Computed values

[PBEsol] SiGe (space group I-4m2): density = 5.002 g/cm³, mean distance to the nearest neighbour = 2.559 Å, lattice constant a = 4.930 Å, lattice constant c = 2.751 Å, mean distance from the Si site to its 6 nearest neighbours = 2.623 Å
[r²SCAN] YScGa2O6 (space group P-3m1): mean electron mass = 0.37 m_e
[PBE+D3(BJ)] Al4SeS3 (space group P3m1): hole mass (harmonic mean over directions) = 0.566 m_e, shear modulus (Hill average) = 20.37 GPa, Young's modulus (Hill average) = 50.91 GPa, elastic constant C11 = 107.0 GPa, elastic constant C12 = 28.32 GPa
[SevenNet-0 (machine-learned potential)] MgZnPI (space group P3m1): bulk modulus = 30 GPa
[GFN1-xTB (tight binding)] MoS2 (molybdenum disulfide), isolated sheet: mean in-plane Young's modulus of the sheet = 78.82 N/m
[PBE+D3(BJ)] WSnS3Se (space group P3m1): volume = 20.2 Å³/atom
[MACE-MPA-0 (machine-learned potential)] CdSnAs2 (cadmium tin arsenide) (space group P-4m2): volume = 29.6 Å³/atom
[r²SCAN] AuInSSe (space group P3m1): calculated band gap = 0.00 eV
[PBE] W2CSi (space group R-3m), in the Ta2CSi lattice: density of states within about 0.2 eV of the Fermi level = 0.703 states/eV per atom, mean Fermi velocity = 3.880 10⁵ m/s
[PBE] Zn3SiO5 (space group P4/nmm): mean electron mass = 0.28 m_e
[revPBE] NdGaO3 (space group Pm-3m): net moment = 0.61 μB/atom
[SevenNet-l3i5 (machine-learned potential)] Y2V2AlSb (space group Amm2) (remark: not the ground state): shear modulus (Hill average) = 40.48 GPa, Young's modulus (Hill average) = 103.7 GPa, Poisson's ratio (Hill average) = 0.281, longitudinal speed of sound in a polycrystal = 4.965 km/s, transverse speed of sound in a polycrystal = 2.742 km/s, elastic Debye temperature = 324.5 K